| formula | space group | case | functional | result |
|---|---|---|---|---|
| CuGdGe(10-10) surface | P63/mmc | 2 Gd termination above CuGe and, on the other side, CuGe termination above CuGe | r2SCAN | average surface energy 1.87 J/m2; mean direction-averaged surface stress (tensile positive) 0.4 N/m |
| TlMo6O17 | P-3m1 | (10-11) surface, ending in TlO2 over Mo and, on the other side, ending in Mo over O | r2SCAN | average surface energy 0.87 J/m2; mean direction-averaged surface stress (tensile positive) 0.3 N/m |
| MoSnO4(101) surface | I41md | half a layer of O termination above SnO2, O and Mo and, on the other side, half a layer of O termination above Sn | r2SCAN | average surface energy 0.88 J/m2; mean direction-averaged surface stress (tensile positive) 0.1 N/m |
| TeSe5(111) surface | C2 | half a layer of Se termination above Se, Se, Se and Se and, on the other side, half a layer of Se termination above Te | r²SCAN+rVV10 | average surface energy 0.27 J/m2; mean direction-averaged surface stress (tensile positive) 0.3 N/m |
| TiZr3Ba4O12(101) surface | P4/mmm | O (out of ZrO2) termination above Ba (out of BaO), O (out of TiO2), Ba (out of BaO) and ZrO2 and, on the other side, O (out of BaO) termination above TiO (out of TiO2), O (out of BaO), ZrO (out of ZrO2) and BaO | r2SCAN | average surface energy 1.27 J/m2; height of occupied surface states above the valence-band maximum (VBM) 0.90 eV; mean direction-averaged surface stress (tensile positive) 1.2 N/m |
| PtNi3(010) surface | Pmmm | NiPt termination above 2 Ni and, on the other side, 2 Ni termination above NiPt | r2SCAN | average surface energy 2.30 J/m2; mean direction-averaged surface stress (tensile positive) 1.8 N/m |
| ZnCdTe2(10-10) surface | P3m1 | CdTe termination above ZnTe and, on the other side, ZnTe termination above CdTe | r²SCAN+rVV10 | average surface energy 0.33 J/m2; mean direction-averaged surface stress (tensile positive) 0.3 N/m |
| ZnHgMg2Se4(110) surface | I-42m | HgZnSe2 termination above Se and, on the other side, Se termination above 2 Mg | r²SCAN+rVV10 | average surface energy 0.52 J/m2; mean direction-averaged surface stress (tensile positive) 0.3 N/m |
| Al2BaO4(10-10) surface | P6322 | Ba2O2 termination above Al2O and, on the other side, Al2O termination above 2 O | r2SCAN | average surface energy 1.34 J/m2; height of occupied surface states above the valence-band maximum (VBM) 0.91 eV; lowest empty surface level below the bottom of the conduction band 0.21 eV; mean direction-averaged surface stress (tensile positive) 0.2 N/m |
| CaLi2(111) surface | Fd-3m | half a layer of Ca termination above Li and, on the other side, half a layer of Ca termination above 3 Li | r2SCAN | average surface energy 0.58 J/m2; mean direction-averaged surface stress (tensile positive) 0.2 N/m |
| Ta2HfP(001) surface | Cmcm | HfP termination above Ta and, on the other side, Ta termination above Ta | r2SCAN | average surface energy 2.66 J/m2; mean direction-averaged surface stress (tensile positive) 2.8 N/m |
| Ir2DyB2(001) surface | Fddd | DyB2 termination above 2 Ir and, on the other side, 2 Ir termination above DyB2 | r2SCAN | average surface energy 2.14 J/m2; mean direction-averaged surface stress (tensile positive) 2.6 N/m |
| D024 Pd3Ti(0001) surface | P63/mmc | Pd3Ti termination above Pd3Ti | r2SCAN | average surface energy 1.72 J/m2; mean direction-averaged surface stress (tensile positive) 1.7 N/m |
| cubic double perovskite OsBa2NaO6(111) surface | - | Ba termination above 3 O and, on the other side, Na termination above Ba | r2SCAN | average surface energy 0.78 J/m2; mean direction-averaged surface stress (tensile positive) 0.7 N/m |
| ScMnFe | Imma | (011) surface, ending in Fe over Sc and, on the other side, ending in Sc over Mn2Fe | r2SCAN | average surface energy 1.93 J/m2; mean direction-averaged surface stress (tensile positive) 0.7 N/m |
| Ag6SiO8S(101) surface | I41/amd | O termination above 2 Ag, 2 O and SiO and, on the other side, O termination above Ag | r2SCAN | average surface energy 0.57 J/m2; mean direction-averaged surface stress (tensile positive) 1.1 N/m |